DFT results

r²SCAN+rVV10 run on free-standing (-101) slab of monoclinic (P21/c) ZrO2 with 8 cation layers, 35 Å² surface cell, 3 O swapped for NH on each of the top and bottom faces (remark: not checked against measurements) finished: surface stress f along the 5.23 Å cell axis (f > 0 for tension) = 1.34 N/m, surface stress perpendicular to the 5.23 Å cell edge (tensile positive) = 0.02 N/m, surface shear stress magnitude along the 5.23 Å cell vector = 0.00 N/m